Q: What does PET-MAD-S 1.6 (machine-learned potential) give for orthorhombic InGaAl3As5 [Imm2]?
A: The heat of formation is -0.52 eV atom⁻¹.

Task: estimate the HSE06 result for monoclinic Ta2NbN3 [Cm].
Answer: heat of formation -1.29 eV atom⁻¹

Q: What does GGA-PBEsol give for orthorhombic MgHgZnSe3 [Pmm2]?
A: The heat of formation is -0.68 eV atom⁻¹.

Q: What does GGA-PBEsol give for tetragonal MgBeSe2 [I-42d]?
A: The heat of formation is -0.97 eV atom⁻¹.

Task: estimate the r²SCAN result for Cs2HfBrI5 [I4mm].
Answer: heat of formation -1.69 eV atom⁻¹

Q: What does GGA-PBEsol give for monoclinic GaB4As5 [Cm]?
A: The heat of formation is 0.01 eV atom⁻¹.

Task: estimate the r2SCAN+rVV10 result for Mo3S2Se2Te2 [P3m1].
Answer: heat of formation -0.46 eV atom⁻¹

Q: What does MACE-MPA-0 (machine-learned potential) give for rhombohedral LuAl3O6 [R3]?
A: The heat of formation is -3.26 eV atom⁻¹.